* MgCO3 in P321, +1% uniaxial strain along [0001]: GW (G₀W₀@r2SCAN) calculated smallest direct gap 8.623 eV
* Sr2CaTe3 in P-3m1: WC calculated smallest direct gap 2.446 eV
* Sc2SrO4 in Fd-3m, on the lattice of CaSc2O4: revM06 calculated smallest direct gap 7.931 eV
* AuGaSTe in Cc: BLYP calculated smallest direct gap 1.730 eV
* GaBNP in P3m1, -1.5% biaxial strain in the (10-10) plane: r²SCAN calculated smallest direct gap 0.774 eV
* HfGeO4 in I41/a, -1.2% biaxial strain in the (001) plane: DD-RSH-CAM+SOC calculated smallest direct gap 7.961 eV
* GePb2Si2C4Sn in P1: DD-PBE0 calculated smallest direct gap 0.972 eV
* GaLaCO in R-3m: DD-RSH-CAM calculated smallest direct gap 1.627 eV
* RbO2Cl in Cmcm, +1% biaxial strain in the (001) plane: HSE calculated smallest direct gap 4.692 eV
* YbCs2Cl4 in I4/mmm, at 4.5 GPa: M06-HF (remark: 4f levels left out) calculated smallest direct gap 11.27 eV
* PbSnAu2Ag2O4 in C2, -1% biaxial strain in the (001) plane: HSE calculated smallest direct gap 1.768 eV
* TaAlBa2O6 in Fm-3m: QSGW calculated smallest direct gap 6.332 eV